Simulation summary

wurtzite-phase GaN in which 4.17% vacancies on the cation sublattice are compensated by 4.17% vacancies on the nitrogen sublattice (stress-free, Ga46N46 cell) was studied in HSE06 hybrid DFT (remark: not checked against measurements), where its thickness coupling coefficient kt² equals 0.9 %.
wurtzite AlN doped with 41.7% Gd on the cation sites (stress-free, one quasi-random Al28Gd20N48 cell) was studied in DFT-LDA (remark: the same calculation in r2SCAN+rVV10 missed its lab check), where its thickness coupling coefficient kt² equals 13.7 %.
wurtzite ZnO with 50% Mg on the cation sublattice, the Mg atoms filling neighboring basal planes in turn (stress-free, Zn24Mg24O48 cell) was studied in HSE06 hybrid DFT (remark: not checked against measurements), where its thickness coupling coefficient kt² equals 14.7 %.
Within HSE06 hybrid DFT, w-AlN with 4.17% As on the anion sublattice (stress-free, Al48N46As2 cell) (remark: the same calculation in r2SCAN+rVV10 missed its lab check) is found to have a thickness coupling coefficient kt² of 5.9 %.
wurtzite GaN doped with 50% Sc on the cation sites ((0001) film at +3% biaxial strain, one quasi-random Ga24Sc24N48 cell) was studied in r2SCAN+rVV10 (remark: not checked against measurements), where its thickness coupling coefficient kt² equals 41.7 %.
wz-ZnO:Na,Ga with 25% Na and 25% Ga as percentages of all cation sites (stress-free, one quasi-random Zn24Na12Ga12O48 cell) was studied in r2SCAN+rVV10 (remark: not checked against measurements; the gap is narrow, which makes responses unsure), where its thickness coupling coefficient kt² equals 11.1 %.
wurtzite AlN with Sb on 25% of the cation sites (stress-free, one quasi-random Al36Sb12N48 cell) was studied in r2SCAN meta-GGA (remark: the same calculation in r2SCAN+rVV10 missed its lab check), where its thickness coupling coefficient kt² equals 0.0 %.
Within DFT-LDA, wz-AlN:Mg,Ti with 8.33% Mg and 8.33% Ti as percentages of all cation sites ((0001) film at -1% biaxial strain, one quasi-random Al40Mg4Ti4N48 cell) (remark: the same calculation in r2SCAN+rVV10 missed its lab check) is found to have a thickness coupling coefficient kt² of 8.9 %.
wurtzite AlN with Mg on 16.7% of the cation sites and Sn on 16.7% of the cation sites (stress-free, one quasi-random Al32Mg8Sn8N48 cell) was studied in r2SCAN+rVV10 (remark: this method missed its lab check), where its thickness coupling coefficient kt² equals 7.9 %.
Within DFT-LDA, wz-GaN:Mg,Si with 25% Mg and 25% Si as percentages of all cation sites (stress-free, one quasi-random Ga24Mg12Si12N48 cell) (remark: not checked against measurements) is found to have a thickness coupling coefficient kt² of 4.0 %.
wz-Al0.75Sc0.25N:Zn,Hf with 4.17% Zn and 4.17% Hf as percentages of all cation sites (stress-free, one quasi-random Al32Sc12Hf2Zn2N48 cell) was studied in r2SCAN meta-GGA (remark: the same calculation in r2SCAN+rVV10 missed its lab check), where its thickness coupling coefficient kt² equals 16.1 %.
wz-AlN:Zn,V with 8.33% Zn and 4.17% V as percentages of all cation sites (stress-free, one quasi-random Al42Zn4V2N48 cell) was studied in r2SCAN+rVV10 (remark: this method missed its lab check), where its thickness coupling coefficient kt² equals 5.8 %.
Within r2SCAN+rVV10, wz-GaN:Mg,Nb with 8.33% Mg and 4.17% Nb as percentages of all cation sites (stress-free, one quasi-random Ga42Mg4Nb2N48 cell) (remark: not checked against measurements) is found to have a thickness coupling coefficient kt² of 2.5 %.
Within HSE06 hybrid DFT, wz-AlN:Sr,Zr with 4.17% Sr and 4.17% Zr as percentages of all cation sites (stress-free, one quasi-random Al44Sr2Zr2N48 cell) (remark: the same calculation in r2SCAN+rVV10 missed its lab check) is found to have a thickness coupling coefficient kt² of 8.4 %.
w-AlN:(Mg,O) with Mg substituting 4.17% of cations and O substituting 4.17% of anions (stress-free, one quasi-random Al46Mg2N46O2 cell) was studied in r2SCAN meta-GGA (remark: the same calculation in r2SCAN+rVV10 missed its lab check), where its thickness coupling coefficient kt² equals 7.1 %.
Within r2SCAN+rVV10, wz-AlN:Zn,Si with 16.7% Zn and 16.7% Si as percentages of all cation sites ((0001) film at -2% biaxial strain, one quasi-random Al32Zn8Si8N48 cell) (remark: this method missed its lab check) is found to have a thickness coupling coefficient kt² of 2.1 %.